| compound | system | theory | remark | result |
|---|---|---|---|---|
| V_O + Cl near the interface of amorphous SiO2 on beta-Ga2O3(-201) | 1.0 Å into the β-Ga2O3 from interface 1 | HISS | one site in one model; not checked against measurements | passivation reaction energy (negative if exothermic) exchanging atoms with Cl2 molecules (Fermi level at mid-gap of β-Ga2O3) -1.17 eV; passivation reaction energy (negative if exothermic) from HCl, releasing 1/2 H2 (Fermi level at mid-gap of β-Ga2O3) -0.15 eV |
| V_O + Cl near the interface of m-HfO2(001) on amorphous SiO2 | 0.7 Å into the monoclinic HfO2 from interface 1 | DFT-r2SCAN | one site in one model; the defect moves or rebonds away from this site; not checked against measurements | passivation reaction energy (negative if exothermic) exchanging atoms with Cl2 molecules (Fermi level at mid-gap of monoclinic HfO2) -0.94 eV; passivation reaction energy (negative if exothermic) from HCl, releasing 1/2 H2 (Fermi level at mid-gap of monoclinic HfO2) 0.03 eV |
| near-interface Si DB (three Si back bonds) with extra Cl in HfSiO4/Si(001) | 0.7 Å into the Si from interface 1, the upper (001) face of Si against HfSiO4 | DFT-r2SCAN | one site in one model; the site was built around H, so may be tight; a lower structure may be missing; not checked against measurements | energy change on passivation, with atoms exchanged with Cl2 molecules and the Fermi level at the centre of the silicon band gap (negative if energy is released) -2.22 eV; reaction energy ΔE of defect + HCl → passivated defect + 1/2 H2 (Fermi level at Si midgap, negative when exothermic) -1.25 eV |
| V_N + Cl near the Si2N2O/Si(001) interface | 0.2 Å into the Si from interface 1 | DFT-HSE06 | one site in one model; the defect moves or rebonds away from this site; not checked against measurements | energy change on passivation, with atoms exchanged with Cl2 molecules and the Fermi level at the centre of the silicon band gap (negative if energy is released) -0.67 eV; reaction energy ΔE of defect + HCl → passivated defect + 1/2 H2 (Fermi level at Si midgap, negative when exothermic) 0.31 eV |
| near-interface Ge DB (three Ge back bonds) with extra Cl in HfO2/Ge(001) | 0.4 Å into the Ge from interface 1, the upper (001) face of Ge against HfO2 | DFT-HSE06 | one site in one model; the site was built around H, so may be tight; a lower structure may be missing; not checked against measurements | energy change on passivation, with atoms exchanged with Cl2 molecules and the Fermi level at the centre of the germanium band gap (negative if energy is released) -0.31 eV; reaction energy ΔE of defect + HCl → passivated defect + 1/2 H2 (Fermi level at Ge midgap, negative when exothermic) 0.67 eV |
| Ga dangling bond with three As back-bonds plus an added Cl atom near the interface between HfO2 and GaAs(110) | 0.9 Å into the GaAs from interface 2, the lower (110) face of GaAs against HfO2 | DFT-HSE06 | one site in one model; the site was built around H, so may be tight; a lower structure may be missing; the passivant also bonds to other atoms; not checked against measurements | passivation reaction energy E_r (products minus reactants) using Cl2 molecules as the reference, with the Fermi level halfway between the GaAs band edges -1.80 eV; reaction energy for defect + HCl → passivated defect + 1/2 H2 (negative if exothermic), Fermi level at midgap of GaAs -0.82 eV |
| a Ga dangling bond (backed by three N) with added Cl near the interface of Si3N4 on the polar faces of Al0.25Ga0.75N | 0.6 Å into the Al0.25Ga0.75N from interface 1, the metal face, (0001), of Al0.25Ga0.75N against Si3N4 | HISS | one site in one model; the site was built around H, so may be tight; a lower structure may be missing; the passivant also bonds to other atoms; not checked against measurements | passivation reaction energy E_r (products minus reactants) using Cl2 molecules as the reference, with the Fermi level halfway between the Al0.25Ga0.75N band edges -1.33 eV; reaction energy for defect + HCl → passivated defect + 1/2 H2 (negative if exothermic), Fermi level at midgap of Al0.25Ga0.75N -0.31 eV |